Calculated properties

| crystal | symmetry | theory | remark | highest phonon wavenumber at q = 0 (without LO–TO splitting) [1/cm] |
|---|---|---|---|---|
| monoclinic Hf1 S4 Zr1 | #10 | HSE06+D3 | without LO-TO splitting | 354 |
| trigonal O2 S1 Sc2 | #164 | DFT (PBEsol) | without LO-TO splitting | 503 |